First-principles data

formula; space group; case; method; remark; result
NiNbO4 (001); P2/c, No. 13; 5.0-Å-thick slab; HSE06 hybrid DFT; -; maximum local spin moment 0.870 Bohr magnetons
ZrSiS (zirconium silicon sulfide); P4/nmm, No. 129; selenium replacing sulfur, on 1 of 8 sublattice sites; TPSS; doubtful: it includes the strain energy of another functional's geometry; energy of substitution 0.52 eV
Zr3VN4; Cmmm, No. 65; -; DFT (PBEsol); -; magnetic moment 0.12 Bohr magnetons per atom
tetragonal barium tetrafluorostannate; -; 2D sheet, 2L; PBE0@PBE; -; valence band maximum below the vacuum level 6.66 eV
FeNiTi2O6; R3, No. 146; -; DFT (PBE); doubtful; "average DOS within approximately ±0.4 eV of the Fermi level 0.767 states/eV per atom; spin polarisation of the electronic states near the Fermi level -32.98 %"
ordered Ga0.5Al0.5P; R3m, No. 160; neutral aluminum vacancy, pure-element reservoirs, 28-atom supercell; DFT (PBE); -; ΔEf 2.95 eV
Sn3SSe5; P31m, No. 157; 2D sheet, 1L nanosheet; r2SCAN+rVV10; doubtful; electron affinity 5.27 eV
FePd (iron palladium); R-3m, No. 166; (11-20) surface plane, 8.1-Å-thick slab; DFT (PBE); -; "average nearest-neighbour interatomic distance 2.567 angstrom; distance between the top and bottom atomic planes of the slab 6.839 angstrom; shortest nearest-neighbor distance 2.447 angstrom"
InAl2P2As (11-20); P3m1, No. 156; 6.0-Å-thick slab; DFT (PBEsol); -; electron affinity 4.98 eV
CaAl2Si2 (11-20); P-3m1, No. 164; 8.3-Å-thick slab; DFT-LDA; -; electron affinity 3.64 eV
alpha-PbO2-type zinc fluoride; -; neutral zinc vacancy, periodic cell with 24 atoms; r2SCAN meta-GGA; -; "net spin magnetic moment per cell 2 Bohr magnetons; maximum local spin moment 0.144 Bohr magnetons"
Fe2PtPd (100); I4/mmm, No. 139; 3.8-Å-thick slab; EAM (force field); -; surface formation energy 2.19 J/m^2